Formula; Functional; Work of separation [J/m2]; Shortest nearest-neighbor distance across the interface [angstrom]; Interface dipole barrier [eV]
CuInSe2(110) with a hexagonal CuAlO2(10-10) overlayer; r2SCAN+rVV10; 0.511; 1.99; -0.623